Within DFT (LDA), Ca2MgTe3 (No. 9) is found to have a computed E_g^dir of 2.583 eV.